Relaxed structures from a DFT study of As on Ga's site near the interface of HfO2 on GaAs(110)

They can include metastable forms and reference structures, such as a clean host or a free molecule. Learned potentials proposed many of the starting structures, and made any amorphous part.

A periodic cell (As49Ga47H4Hf39O78, charge -1, net moment 1 μB), relaxed in r2SCAN:
217
Lattice="11.3358 0 0 0 12.0234 0 -0.0142 0.5917 27.5038" pbc="T T T"
Ga 8.15 2.27 0.063
As 6.873 4.403 0.277
As 3.204 10.466 0.258
As 1.376 0.097 0.35
Ga 2.828 2.138 0.398
As 1.378 4.145 0.415
Ga 8.744 10.348 0.431
As 1.296 8.217 0.595
Ga 2.616 6.201 0.692
Ga 8.439 6.196 0.725
As 7.317 8.355 0.663
As 9.846 2.192 2.133
Ga 5.845 0.214 2.176
Ga 0.062 0.238 2.411
As 4.318 2.167 2.367
Ga 11.321 4.135 2.399
Ga 5.647 4.242 2.404
As 4.29 10.312 2.43
As 4.29 6.27 2.454
Ga 5.683 8.283 2.505
As 9.966 10.289 2.533
As 9.974 6.19 2.572
Ga 11.296 8.262 2.576
As 7.101 0.213 4.323
Ga 8.547 2.197 4.261
Ga 2.934 2.196 4.409
As 1.464 4.181 4.375
As 7.089 4.186 4.399
Ga 2.808 10.258 4.436
As 1.43 0.256 4.453
Ga 2.857 6.221 4.453
Ga 8.484 6.194 4.504
As 1.438 8.223 4.509
As 7.104 8.239 4.491
Ga 8.507 10.256 4.488
Ga 5.698 0.203 6.35
As 9.925 2.216 6.326
Ga 0.041 4.2 6.38
Ga 5.696 4.195 6.433
As 4.259 10.233 6.418
Ga 0.016 0.225 6.471
As 4.28 2.196 6.451
As 4.28 6.205 6.46
As 9.937 6.202 6.47
Ga 0.015 8.215 6.509
Ga 5.676 8.226 6.473
As 9.949 10.228 6.479
As 7.116 0.18 8.353
Ga 8.515 2.205 8.35
As 1.464 4.207 8.373
Ga 2.841 10.231 8.445
As 1.413 0.2 8.499
Ga 2.853 2.184 8.462
As 7.088 4.2 8.452
Ga 2.877 6.209 8.484
Ga 8.516 6.204 8.473
As 1.45 8.201 8.495
As 7.098 8.221 8.469
Ga 8.548 10.207 8.498
As 9.98 2.215 10.328
Ga 5.677 12.202 10.339
Ga 0.072 4.208 10.367
As 4.239 2.165 10.481
Ga 5.632 4.189 10.454
As 4.26 6.22 10.518
As 9.94 6.184 10.463
Ga 0.065 8.158 10.534
Ga 5.653 8.245 10.458
As 4.202 10.228 10.468
As 9.999 10.171 10.512
Ga 0.028 12.219 10.562
As 7.285 12.195 12.196
Ga 8.513 2.282 12.261
As 1.52 4.174 12.336
Ga 8.391 6.209 12.378
As 7.03 4.189 12.451
As 7.031 8.228 12.455
Ga 8.568 10.13 12.509
Ga 2.753 10.224 12.515
Ga 2.906 2.129 12.592
As 1.452 8.129 12.585
Ga 2.966 6.15 12.656
As 1.355 12.233 12.669
Ga 5.725 12.112 13.965
As 10.019 2.337 14.218
Ga -0.008 4.496 14.171
As 9.653 6.223 14.439
Ga 11.158 8.181 14.443
As 4.199 10.237 14.407
Ga 5.651 8.229 14.512
As 4.346 2.053 14.568
Ga 5.683 4.155 14.551
As 4.288 6.178 14.749
As 9.771 10.19 14.703
Ga 11.105 12.225 14.691
H 8.963 2.431 15.296
O 1.2 5.085 15.403
O 6.604 11.729 15.582
H 6.628 8.428 15.708
O 6.988 4.111 15.992
O 0.388 7.996 16.316
O 0.049 0.678 16.568
Hf 4.353 11.94 16.631
Hf 8.302 5.588 16.781
Hf 1.561 6.257 16.842
O 8.625 7.921 17.243
O 9.032 3.783 17.353
Hf 10.245 9.087 17.355
Hf 7.237 11.592 17.411
O 3.041 1.185 17.489
O 5.81 1.163 17.484
O 6.504 6.283 17.48
O 2.788 10.755 17.504
O 3.257 7.501 17.635
O 5.399 10.452 17.64
O 8.452 1.301 17.726
Hf 6.877 2.846 17.666
Hf 10.325 2.252 17.772
O 2.844 4.911 17.78
O 5.031 3.757 17.882
O 0.191 5.507 18.004
O 8.981 10.657 17.989
Hf 4.615 5.919 18.077
Hf 1.266 12.125 18.122
O 1.017 2.375 18.29
Hf 3.15 2.989 18.432
Hf 3.805 9.309 18.482
O 0.257 10.259 18.539
O 8.694 5.951 18.761
Hf 7.419 7.612 18.947
O 10.597 7.899 19.038
O 10.733 0.779 19.219
O 5.28 7.789 19.25
O 7.066 11.804 19.523
Hf 10.535 5.891 19.628
O 7.106 3.23 19.682
O 10.393 3.407 19.7
O 2.31 9.097 19.896
Hf 9.139 11.634 19.862
O 4.896 5.226 20.025
O 7.674 9.29 20.01
O 1.941 0.632 20.066
O 4.376 2.054 20.07
O 2.219 3.644 20.118
O 4.38 10.64 20.159
Hf 0.264 9.065 20.305
Hf 0.658 2.282 20.539
O 7.225 6.76 20.781
Hf 8.732 3.415 20.948
Hf 6.358 10.545 20.887
O 8.877 1.359 20.959
Hf 5.465 3.446 21.046
O 0.661 6.395 20.972
O 10.342 10.471 21.001
Hf 3.666 12.427 21.123
O 9.433 5.278 21.267
Hf 5.256 6.824 21.273
O 3.267 6.967 21.343
Hf 2.213 5.126 21.556
O 10.035 7.981 21.7
Hf 3.096 9.045 21.822
O 5.274 8.867 21.877
O 8.106 11.165 21.95
O 0.809 3.664 22.121
O 7.161 4.344 22.1
O 11.278 1.334 22.229
O 1.131 8.827 22.213
O 3.965 4.212 22.274
O 5.418 11.751 22.342
O 2.772 10.966 22.364
Hf 8.157 6.286 22.559
O 3.119 1.471 22.725
Hf 9.229 9.556 22.709
O 5.775 2.391 22.757
Hf 9.378 0.824 22.911
O 9.231 2.992 22.935
Hf 0.147 7.258 23.072
O 7.728 8.243 23.12
O 5.83 6.529 23.191
O 1.633 5.867 23.359
O 9.9 6.132 23.715
O 3.496 8.279 23.743
O 10.128 11.141 23.741
Hf 0.447 2.658 23.891
Hf 4.098 3.007 24.03
Hf 7.401 3.176 23.95
Hf 5.785 8.748 23.973
O 7.672 1.135 24.087
O 10.325 8.692 24.221
Hf 2.93 11.851 24.157
Hf 6.064 11.999 24.24
O 7.696 5.331 24.447
O 6.967 10.285 24.449
O 2.192 3.396 24.619
O 1.376 0.917 24.686
O 10.324 1.422 24.781
O 3.911 5.083 24.822
O 4.35 10.357 24.793
O 4.43 1.039 24.852
O 11.302 4.352 25.045
O 5.807 3.588 25.065
O 0.978 7.504 25.134
O 1.526 10.394 25.082
Hf 5.726 5.737 25.165
Hf 1.995 5.423 25.279
Hf 11.2 11.739 25.349
Hf 9.559 5.147 25.439
Hf 2.824 8.833 25.494
O 5.73 7.672 25.594
O 8.653 3.378 25.783
Hf 10.753 8.462 26.133
O 3.151 6.99 26.365
O 9.648 6.846 26.613
O 10.108 10.388 26.579
H 3.789 2.795 26.681
H 6.443 8.854 26.946
As 7.04 0.663 27.453

A periodic cell (As49Ga47H4Hf39O78, charge -2), relaxed in r2SCAN:
217
Lattice="11.3358 0 0 0 12.0234 0 -0.0142 0.5917 27.5038" pbc="T T T"
Ga 8.134 2.259 0.067
As 3.57 10.766 0.141
As 1.419 0.029 0.314
As 6.799 4.361 0.293
Ga 2.797 2.092 0.381
As 1.363 4.097 0.416
Ga 8.764 10.348 0.415
As 1.212 8.208 0.517
Ga 2.506 6.209 0.653
As 7.312 8.355 0.697
Ga 8.338 6.147 0.778
As 9.852 2.171 2.125
Ga 5.834 0.175 2.193
Ga 0.092 0.209 2.365
As 4.29 2.121 2.363
Ga 11.306 4.129 2.39
Ga 5.579 4.209 2.403
As 4.24 6.256 2.406
As 4.301 10.278 2.413
Ga 5.66 8.256 2.519
Ga 11.29 8.265 2.532
As 9.959 10.287 2.534
As 9.953 6.182 2.568
As 7.111 0.213 4.332
Ga 8.551 2.192 4.251
As 1.423 0.239 4.441
Ga 2.923 2.177 4.4
As 1.456 4.17 4.37
As 7.071 4.175 4.382
Ga 2.847 6.214 4.427
Ga 2.803 10.241 4.399
Ga 8.481 6.175 4.505
As 1.423 8.211 4.484
As 7.104 8.219 4.493
Ga 8.499 10.247 4.482
Ga 5.698 0.198 6.342
As 9.927 2.213 6.323
As 4.276 2.189 6.446
Ga 0.046 4.193 6.376
Ga 5.695 4.188 6.421
As 4.275 6.199 6.443
As 4.255 10.226 6.396
Ga 0.012 0.215 6.455
As 9.937 6.189 6.472
Ga 0.014 8.205 6.49
Ga 5.675 8.22 6.465
As 9.946 10.218 6.475
Ga 8.517 2.202 8.343
As 1.469 4.204 8.371
As 7.087 4.197 8.447
Ga 2.846 10.229 8.427
As 7.115 12.2 8.351
As 1.413 0.197 8.488
Ga 2.858 2.18 8.457
Ga 2.883 6.207 8.472
Ga 8.518 6.2 8.47
As 1.452 8.198 8.483
As 7.098 8.217 8.464
Ga 8.55 10.204 8.492
As 9.985 2.216 10.325
Ga 5.684 12.204 10.34
Ga 0.078 4.21 10.362
As 4.243 2.166 10.48
Ga 5.637 4.189 10.451
As 4.263 6.222 10.513
As 9.945 6.186 10.461
Ga 0.072 8.161 10.525
Ga 5.657 8.246 10.45
As 4.206 10.23 10.458
As 10.002 10.174 10.508
Ga 0.036 12.22 10.555
As 7.291 12.202 12.199
Ga 8.525 2.288 12.263
As 1.528 4.18 12.331
Ga 8.397 6.214 12.376
As 7.038 8.235 12.445
As 7.036 4.194 12.452
Ga 8.577 10.136 12.508
Ga 2.765 10.231 12.511
Ga 2.915 2.134 12.593
As 1.456 8.137 12.581
Ga 2.972 6.159 12.655
As 1.363 12.238 12.665
Ga 5.738 12.127 13.975
As 10.036 2.345 14.221
Ga 0.003 4.51 14.168
As 9.659 6.23 14.438
Ga 11.163 8.19 14.442
As 4.212 10.249 14.404
Ga 5.665 8.242 14.505
As 4.349 2.064 14.575
Ga 5.687 4.165 14.554
As 4.297 6.196 14.748
As 9.775 10.197 14.703
Ga 11.117 12.225 14.693
H 8.977 2.443 15.296
O 1.223 5.119 15.378
O 6.619 11.75 15.588
H 6.656 8.433 15.689
O 6.991 4.119 15.993
O 0.4 8.008 16.309
O 0.071 0.659 16.565
Hf 4.377 11.927 16.65
Hf 8.303 5.598 16.781
Hf 1.568 6.267 16.843
O 8.637 7.948 17.238
O 9.041 3.795 17.351
Hf 10.271 9.093 17.372
Hf 7.265 11.597 17.419
O 3.059 1.181 17.498
O 5.823 1.162 17.504
O 6.504 6.306 17.477
O 2.811 10.75 17.52
O 5.431 10.437 17.619
O 8.464 1.315 17.684
Hf 6.885 2.849 17.668
O 3.242 7.515 17.685
Hf 10.333 2.254 17.774
O 2.851 4.915 17.762
O 5.04 3.772 17.888
O 0.182 5.498 17.97
O 9.018 10.665 17.994
Hf 4.614 5.935 18.077
Hf 1.284 12.12 18.127
O 1.027 2.372 18.278
Hf 3.155 2.994 18.433
Hf 3.819 9.334 18.552
O 0.304 10.231 18.559
O 8.702 5.976 18.743
Hf 7.43 7.64 18.936
O 10.609 7.894 19.04
O 10.75 0.763 19.211
O 5.292 7.827 19.249
O 7.128 11.817 19.522
Hf 10.541 5.878 19.611
O 7.114 3.234 19.679
O 10.398 3.388 19.685
Hf 9.179 11.601 19.887
O 4.872 5.275 20.026
O 2.38 9.15 20.012
O 7.672 9.304 20.021
O 1.957 0.646 20.064
O 4.38 2.093 20.062
O 2.211 3.659 20.108
O 4.487 10.802 20.062
Hf 0.321 9.008 20.322
Hf 0.667 2.283 20.54
O 7.221 6.758 20.753
Hf 8.74 3.393 20.95
O 0.687 6.428 20.913
Hf 6.364 10.589 20.899
O 8.913 1.346 20.958
Hf 5.462 3.489 21.041
O 10.367 10.388 20.998
Hf 3.694 12.441 21.096
O 9.438 5.256 21.224
Hf 5.258 6.894 21.256
O 3.273 6.976 21.435
Hf 2.201 5.136 21.562
O 9.979 7.907 21.75
O 5.236 8.921 21.877
O 8.156 11.171 21.941
O 0.804 3.673 22.118
O 7.176 4.359 22.084
Hf 3.023 8.969 22.058
O 11.285 1.329 22.22
O 3.954 4.231 22.268
O 1.062 8.795 22.293
O 2.836 10.965 22.345
O 5.455 11.782 22.369
Hf 8.155 6.283 22.526
O 3.121 1.493 22.705
O 5.777 2.433 22.733
Hf 9.229 9.537 22.72
Hf 9.383 0.811 22.928
O 9.231 2.981 22.938
O 7.712 8.227 23.115
O 5.806 6.56 23.18
Hf 0.077 7.21 23.163
O 1.642 5.894 23.358
O 9.862 6.024 23.658
O 10.176 11.121 23.71
Hf 0.458 2.631 23.889
Hf 7.392 3.187 23.938
O 3.54 8.413 23.922
Hf 4.095 3.045 24.027
Hf 5.808 8.76 23.979
O 7.675 1.148 24.085
Hf 2.972 11.909 24.116
O 10.306 8.686 24.256
Hf 6.083 11.985 24.295
O 7.679 5.338 24.442
O 7.047 10.279 24.412
O 2.193 3.395 24.603
O 1.391 0.894 24.67
O 4.449 1.096 24.83
O 10.343 1.371 24.792
O 4.487 10.479 24.844
O 3.896 5.116 24.863
O 11.283 4.271 25.037
O 5.803 3.613 25.053
O 1.641 10.39 25.073
Hf 5.716 5.755 25.158
Hf 1.938 5.431 25.3
O 0.56 7.085 25.263
Hf 11.23 11.682 25.344
Hf 9.564 5.118 25.427
O 5.715 7.696 25.613
O 8.635 3.378 25.786
Hf 3.023 9.105 25.791
Hf 10.612 8.343 26.193
O 3.003 7.093 26.313
O 10.082 10.379 26.56
H 3.779 2.817 26.686
O 9.461 6.768 26.656
H 6.436 8.856 26.98
As 7.041 0.645 27.456

A periodic cell (As49Ga47H4Hf39O78, charge -3, net moment 1 μB), relaxed in r2SCAN:
217
Lattice="11.3358 0 0 0 12.0234 0 -0.0142 0.5917 27.5038" pbc="T T T"
As 7.07 0.112 0.064
As 0.631 0.394 0.076
Ga 8.211 2.263 0.164
As 6.926 4.382 0.333
Ga 3.315 2.501 0.488
As 1.342 3.992 0.481
Ga 8.71 10.342 0.492
As 1.378 8.197 0.648
Ga 8.502 6.176 0.668
As 7.318 8.325 0.704
Ga 2.5 6.079 0.79
As 4.177 10.33 2.143
Ga 5.834 0.126 2.277
As 9.767 2.232 2.285
Ga 11.299 0.285 2.385
Ga 11.304 4.112 2.469
Ga 5.747 4.321 2.505
As 4.307 6.282 2.459
Ga 5.608 8.392 2.509
As 4.508 2.244 2.573
As 9.982 6.191 2.584
Ga 0.014 8.226 2.585
As 9.988 10.253 2.569
Ga 2.965 10.29 4.268
As 7.123 0.206 4.402
As 1.475 0.254 4.365
Ga 2.936 2.227 4.437
Ga 8.496 2.229 4.367
As 1.483 4.216 4.419
As 7.14 4.263 4.511
Ga 2.886 6.254 4.452
Ga 8.529 6.251 4.534
As 7.098 8.246 4.49
As 1.507 8.278 4.517
Ga 8.523 10.24 4.508
Ga 0.065 0.235 6.399
Ga 5.709 0.198 6.385
As 9.962 2.23 6.368
Ga 0.061 4.225 6.403
As 4.256 10.25 6.406
As 4.296 2.206 6.487
Ga 5.688 4.229 6.47
As 4.287 6.237 6.492
As 9.992 6.248 6.494
Ga 0.085 8.251 6.503
Ga 5.692 8.257 6.47
As 9.99 10.241 6.49
As 7.138 0.195 8.389
Ga 8.543 2.216 8.368
As 1.486 4.223 8.4
Ga 2.874 10.252 8.433
As 1.434 0.215 8.477
Ga 2.876 2.197 8.476
As 7.116 4.217 8.469
Ga 2.893 6.232 8.501
Ga 8.539 6.23 8.463
As 1.478 8.227 8.523
As 7.119 8.245 8.477
Ga 8.58 10.226 8.493
As 9.996 2.226 10.355
Ga 0.086 4.224 10.375
Ga 5.707 12.215 10.366
As 4.265 2.179 10.499
Ga 5.66 4.203 10.454
As 4.288 6.235 10.534
As 9.951 6.199 10.468
Ga 0.076 8.17 10.533
Ga 5.679 8.263 10.46
As 4.224 10.245 10.476
As 10.015 10.188 10.52
Ga 0.051 12.232 10.534
Ga 8.523 2.289 12.275
As 1.546 4.187 12.338
As 7.287 12.203 12.252
Ga 8.408 6.229 12.375
As 7.053 4.204 12.454
As 7.047 8.249 12.47
Ga 8.594 10.143 12.512
Ga 2.751 10.221 12.494
Ga 2.934 2.144 12.595
As 1.466 8.125 12.584
As 1.38 12.246 12.647
Ga 2.997 6.162 12.662
Ga 5.667 12.111 13.971
As 10.049 2.34 14.22
Ga 0.011 4.503 14.156
As 9.682 6.234 14.429
Ga 11.187 8.19 14.441
As 4.155 10.228 14.417
Ga 5.704 4.161 14.531
Ga 5.663 8.255 14.521
As 4.337 2.076 14.596
As 9.802 10.188 14.693
Ga 11.138 12.218 14.653
As 4.321 6.189 14.76
H 9.001 2.421 15.308
O 1.198 5.078 15.411
O 6.47 11.645 15.618
H 6.608 8.492 15.739
O 7.029 4.109 15.949
O 0.394 8.01 16.334
O 0.079 0.682 16.528
Hf 4.359 11.878 16.669
Hf 8.325 5.609 16.759
Hf 1.54 6.236 16.867
O 8.649 7.868 17.223
O 9.063 3.806 17.316
O 6.512 6.278 17.412
Hf 10.232 9.044 17.37
Hf 7.241 11.603 17.406
O 3.055 1.148 17.481
O 5.833 1.171 17.479
O 2.725 10.707 17.51
O 8.496 1.306 17.632
Hf 6.905 2.847 17.609
O 3.192 7.462 17.649
Hf 10.371 2.304 17.682
O 2.865 4.895 17.727
O 5.063 3.749 17.826
O 5.36 10.492 17.821
O 8.993 10.657 17.824
O 0.17 5.489 18.022
Hf 4.622 5.921 18.016
Hf 1.274 12.139 18.096
O 1.059 2.418 18.221
Hf 3.184 2.981 18.4
Hf 3.675 9.249 18.548
O 0.078 10.36 18.69
O 8.678 5.928 18.759
Hf 7.377 7.551 18.951
O 10.768 0.876 19.136
O 10.608 7.897 19.064
O 5.258 7.758 19.202
O 7.236 11.774 19.485
O 7.151 3.183 19.634
O 10.401 3.421 19.684
Hf 10.515 5.893 19.654
Hf 9.294 11.639 19.672
O 7.695 9.275 19.844
O 4.988 5.214 19.931
O 2.138 9.03 19.903
O 1.905 0.621 20.016
O 4.293 2.105 20.024
O 2.216 3.728 20.049
O 4.16 10.359 20.269
Hf 0.16 9.082 20.414
Hf 0.705 2.368 20.477
Hf 6.253 10.44 20.655
O 7.219 6.817 20.835
Hf 5.509 3.401 20.923
Hf 8.749 3.376 20.949
O 8.909 1.227 20.97
O 0.64 6.375 21.016
O 10.145 10.54 21.11
O 9.386 5.262 21.229
Hf 3.457 0.482 21.305
Hf 5.228 6.721 21.32
O 3.264 7.006 21.359
Hf 2.218 5.151 21.555
O 5.425 12.111 21.562
O 10.016 7.987 21.706
O 5.305 8.771 21.851
Hf 3.12 9.128 21.851
O 0.124 1.247 22.098
O 0.872 3.642 22.128
O 7.197 4.336 22.103
O 4.103 4.301 22.156
O 1.123 8.862 22.268
O 7.545 10.845 22.267
O 2.9 1.846 22.584
Hf 8.137 6.247 22.609
O 5.923 2.325 22.655
O 3.103 11.016 22.701
Hf 9.158 9.51 22.773
Hf 9.622 0.861 22.889
O 9.28 2.971 22.855
Hf 0.168 7.204 23.121
O 5.868 6.449 23.206
O 7.69 8.239 23.336
O 1.732 5.828 23.37
Hf 6.236 12.247 23.375
O 9.955 5.989 23.622
Hf 0.906 2.364 23.806
O 3.56 8.447 23.821
O 9.914 11.101 23.813
Hf 4.205 3.069 23.896
O 7.865 1.127 24.047
Hf 7.567 3.175 24.023
Hf 5.699 8.61 23.957
O 10.251 8.557 24.206
O 5.569 10.582 24.238
O 4.686 1.034 24.487
O 7.776 5.304 24.511
O 10.624 1.414 24.592
O 1.573 12.427 24.556
O 3.979 5.062 24.658
Hf 3.39 11.591 24.826
O 2.446 3.165 24.865
O 0.17 4.169 24.923
O 5.879 3.513 25.003
O 0.83 7.161 25.176
Hf 2.039 5.232 25.31
Hf 5.769 5.643 25.266
O 0.969 9.833 25.298
Hf 9.803 5.048 25.4
Hf 11.231 11.577 25.384
O 5.752 7.577 25.608
Hf 2.572 8.537 25.667
O 8.781 3.35 25.797
O 3.677 10.072 26.019
Hf 10.76 8.489 26.152
O 3.113 6.712 26.412
O 9.722 6.731 26.597
O 9.941 10.307 26.579
H 4.272 3.899 27.038
H 6.428 8.906 26.995
As 2.949 0.772 27.362

A periodic cell (As49Ga47H4Hf39O78, charge -3, net moment 1 μB), relaxed in r2SCAN:
217
Lattice="11.3358 0 0 0 12.0234 0 -0.0142 0.5917 27.5038" pbc="T T T"
As 0.573 0.718 0.007
As 7.045 0.125 0.071
Ga 8.232 2.271 0.147
As 6.903 4.368 0.308
As 1.453 4.169 0.471
Ga 8.688 10.364 0.483
Ga 2.661 1.992 0.59
Ga 8.508 6.164 0.635
As 1.363 8.292 0.643
Ga 2.643 6.257 0.715
As 7.344 8.312 0.676
As 2.443 10.959 1.129
Ga 0.056 0.234 2.333
Ga 5.882 0.157 2.291
As 9.811 2.231 2.268
As 4.324 2.115 2.431
Ga 11.331 4.135 2.429
Ga 5.646 4.211 2.416
As 4.338 6.26 2.476
As 4.426 10.219 2.498
As 9.988 10.274 2.547
As 9.996 6.196 2.552
Ga 5.783 8.231 2.571
Ga 0.007 8.253 2.595
As 1.468 0.227 4.407
As 7.152 0.242 4.409
Ga 2.929 2.19 4.448
Ga 8.539 2.262 4.351
As 1.49 4.195 4.405
As 7.078 4.222 4.442
Ga 2.96 10.268 4.444
Ga 2.883 6.235 4.457
Ga 8.542 6.187 4.514
As 1.501 8.259 4.529
Ga 8.554 10.273 4.51
As 7.189 8.226 4.553
Ga 0.072 0.231 6.437
Ga 5.731 0.204 6.394
As 9.972 2.229 6.374
Ga 0.085 4.207 6.409
As 4.306 2.199 6.477
Ga 5.699 4.219 6.457
As 4.298 6.23 6.485
As 9.993 6.206 6.488
Ga 0.07 8.227 6.509
Ga 5.718 8.238 6.497
As 4.297 10.24 6.5
As 9.998 10.238 6.502
As 7.156 0.19 8.387
Ga 8.557 2.213 8.375
As 1.507 4.215 8.401
As 1.444 0.208 8.501
Ga 2.887 2.187 8.475
As 7.121 4.207 8.46
Ga 2.906 6.227 8.502
Ga 8.554 6.21 8.471
As 1.478 8.213 8.523
As 7.138 8.226 8.496
Ga 2.876 10.239 8.488
Ga 8.588 10.214 8.505
As 10.013 2.222 10.356
Ga 0.104 4.215 10.379
Ga 5.714 12.208 10.357
As 4.274 2.171 10.49
Ga 5.666 4.196 10.452
As 4.295 6.227 10.533
As 9.967 6.187 10.471
Ga 0.09 8.16 10.545
Ga 5.688 8.251 10.475
As 4.236 10.235 10.505
As 10.029 10.177 10.524
Ga 0.06 12.223 10.556
As 7.312 12.198 12.215
Ga 8.534 2.289 12.272
As 1.553 4.178 12.344
As 7.057 4.196 12.45
Ga 8.419 6.216 12.379
As 7.063 8.238 12.472
Ga 8.604 10.137 12.516
Ga 2.771 10.22 12.522
Ga 2.936 2.131 12.587
As 1.48 8.122 12.593
Ga 3.003 6.152 12.665
As 1.385 12.236 12.664
Ga 5.721 12.112 13.955
As 10.048 2.341 14.22
Ga 0.019 4.504 14.168
As 9.682 6.227 14.434
Ga 11.191 8.182 14.447
As 4.205 10.231 14.416
Ga 5.707 4.152 14.536
Ga 5.675 8.233 14.523
As 4.361 2.055 14.563
As 9.811 10.184 14.69
Ga 11.132 12.222 14.671
As 4.325 6.174 14.752
H 9.003 2.42 15.312
O 1.22 5.098 15.4
O 6.611 11.705 15.55
H 6.632 8.458 15.73
O 7.013 4.096 15.954
O 0.392 8.007 16.328
O 0.061 0.695 16.532
Hf 4.321 11.924 16.631
Hf 8.307 5.608 16.768
Hf 1.54 6.236 16.88
O 8.638 7.886 17.231
O 9.022 3.798 17.33
O 3.023 1.191 17.445
O 5.805 1.162 17.448
O 6.499 6.265 17.421
Hf 10.235 9.058 17.369
Hf 7.201 11.582 17.384
O 2.733 10.75 17.493
Hf 6.88 2.839 17.628
O 3.212 7.453 17.615
O 8.471 1.296 17.701
Hf 10.348 2.308 17.702
O 5.36 10.475 17.659
O 5.036 3.74 17.82
O 2.838 4.889 17.767
O 8.953 10.644 17.858
O 0.14 5.495 18.006
Hf 4.607 5.9 18.037
Hf 1.262 12.158 18.104
O 1.021 2.454 18.216
Hf 3.173 2.968 18.442
Hf 3.715 9.271 18.491
O 0.116 10.361 18.624
O 8.671 5.947 18.753
Hf 7.367 7.571 18.95
O 10.753 0.866 19.144
O 10.632 7.913 19.051
O 5.247 7.715 19.2
O 7.14 11.79 19.495
Hf 10.506 5.906 19.647
O 7.093 3.201 19.652
O 10.367 3.428 19.675
Hf 9.226 11.672 19.671
O 2.172 9.037 19.841
O 7.66 9.271 19.914
O 1.919 0.728 19.983
O 4.91 5.182 19.971
O 4.324 2.085 20.061
O 2.211 3.704 20.09
O 4.285 10.333 20.162
Hf 0.193 9.117 20.384
Hf 0.661 2.376 20.484
O 7.198 6.765 20.799
Hf 6.292 10.501 20.768
O 8.87 1.263 20.932
Hf 8.71 3.378 20.927
Hf 5.466 3.402 21.005
O 0.623 6.326 21.013
O 10.174 10.565 21.053
O 9.357 5.259 21.216
Hf 5.208 6.753 21.289
O 3.249 6.99 21.35
Hf 3.381 0.522 21.405
Hf 2.224 5.154 21.553
O 10.041 8.013 21.656
Hf 3.135 9.19 21.762
O 5.319 8.789 21.852
O 5.247 11.883 21.961
O 0.055 1.27 22.1
O 0.823 3.674 22.137
O 7.154 4.291 22.114
O 1.139 8.782 22.218
O 7.702 10.989 22.233
O 4.065 4.298 22.255
O 2.626 10.994 22.272
Hf 8.118 6.232 22.576
O 2.821 1.888 22.686
O 5.8 2.287 22.744
Hf 9.164 9.544 22.709
O 9.215 2.95 22.846
Hf 9.516 0.836 22.857
Hf 0.15 7.214 23.078
O 5.853 6.435 23.188
O 7.712 8.216 23.214
O 1.737 5.863 23.369
O 9.926 6.007 23.601
Hf 6.068 12.198 23.743
Hf 0.858 2.425 23.79
O 3.631 8.618 23.795
O 9.977 11.109 23.785
Hf 5.773 8.602 23.945
Hf 4.148 3.068 23.985
Hf 7.512 3.148 24.011
O 7.792 1.12 24.091
O 10.189 8.566 24.184
O 7.765 5.284 24.479
O 6.146 10.421 24.509
O 10.571 1.445 24.551
O 1.596 12.518 24.74
O 4.532 1.029 24.779
O 3.963 5.065 24.834
O 2.372 3.225 24.917
O 0.142 4.243 24.936
O 5.858 3.519 25.058
O 0.831 7.274 25.138
Hf 5.804 5.662 25.22
Hf 2.007 5.367 25.309
O 0.862 9.897 25.284
Hf 9.757 5.069 25.375
Hf 11.174 11.68 25.373
Hf 2.573 8.806 25.499
O 5.809 7.575 25.607
O 8.758 3.353 25.8
O 3.559 10.442 25.917
Hf 10.737 8.554 26.086
Hf 3.08 12.313 26.051
O 3.081 6.982 26.335
O 9.718 6.75 26.574
O 9.948 10.404 26.602
H 3.693 2.126 26.911
H 6.388 8.881 27.018
